When NaTl2CrF6 [Fm-3m] is calculated with DFT-r2SCAN, the calculated gap between filled and empty bands at the mesh's k-points, which can be wider than the band gap (0 if under 0.1 eV) is 3.12 eV.
We ran PBE+U on CoScRbF₆ [Imma] and found that its calculated gap between filled and empty bands at the mesh's k-points, which can be wider than the band gap (0 if under 0.1 eV) is 3.43 eV.
When Mn₃Li₂Na₄O₆ [C2/c] is calculated with DFT-r2SCAN, the calculated gap between filled and empty bands at the mesh's k-points, which can be wider than the band gap (0 if under 0.1 eV) is 1.04 eV.
We ran DFT-r2SCAN on VNiNa₂O₄ [Imma] and found that its calculated gap between filled and empty bands at the mesh's k-points, which can be wider than the band gap (0 if under 0.1 eV) is 0.71 eV.
When perovskite CrTlO₃ is calculated with PBE+U, the calculated gap between filled and empty bands at the mesh's k-points, which can be wider than the band gap (0 if under 0.1 eV) is 0.68 eV.
When Mn₄MoBa₅O₁₅ [Cmmm] is calculated with DFT-r2SCAN, the calculated gap between filled and empty bands at the mesh's k-points, which can be wider than the band gap (0 if under 0.1 eV) is 0.00 eV.
When Fe₅Ni₂Li₅O₁₂ [C2] is calculated with DFT-r2SCAN, the calculated gap between filled and empty bands at the mesh's k-points, which can be wider than the band gap (0 if under 0.1 eV) is 1.14 eV.
We ran DFT-r2SCAN on AgNi3F7 [Imma] and found that its calculated gap between filled and empty bands at the mesh's k-points, which can be wider than the band gap (0 if under 0.1 eV) is 1.46 eV.
We ran DFT-r2SCAN on MnV₃O₄F₄ [Ama2] and found that its calculated gap between filled and empty bands at the mesh's k-points, which can be wider than the band gap (0 if under 0.1 eV) is 0.10 eV.
We ran PBE+U on VMgCsF₆ [Imma] and found that its calculated gap between filled and empty bands at the mesh's k-points, which can be wider than the band gap (0 if under 0.1 eV) is 2.43 eV.
We ran DFT-r2SCAN on Co₂LiC₂O₇ [Cc] and found that its calculated gap between filled and empty bands at the mesh's k-points, which can be wider than the band gap (0 if under 0.1 eV) is 0.73 eV.
When VNa₂O₃F [Pnma] is calculated with PBE+U, the calculated gap between filled and empty bands at the mesh's k-points, which can be wider than the band gap (0 if under 0.1 eV) is 3.60 eV.